Crystal & Space group & Method & Result \\
\hline
Ag$_2$TcO$_2$F$_4$ & No. 12 & DFT (r2SCAN) & electron effective mass m$_n$* (density of states) 0.86 m0; conduction band effective density of states N$_c$ at 300 K 2e+19 cm^-3; energy of the next same-spin conduction band above the lowest conduction band 0.44 eV; absolute energy difference between the majority- and minority-spin conduction band edges 0.38 eV; hole effective mass 1.7 m0; effective hole mass for density of states calculations 5.3 m0 \\
TiNb6Pt & Amm2 & DFT (r2SCAN) & K$_0$ 183 GPa \\
TiCoRuGa & No. 216 & DFT (r2SCAN) & Drude plasma energy ħΩ_p 0.93 eV; r.m.s. Fermi speed 2.58 ×10⁵ m/s; ρλ 165 ×10⁻¹⁶ Ω m² \\
K2NiF4-type Rb$_2$CdCl$_4$ & - & r2SCAN+rVV10 & electron effective mass m$_n$* (density of states) 0.52 m0; conduction band effective density of states N$_c$ at 300 K 9.4e+18 cm^-3; energy separation to the next conduction band 1.92 eV; hole effective mass 1.4 m0; effective hole mass for density of states calculations 3.0 m0; N$_v$ at 300 K 1.3e+20 cm^-3 \\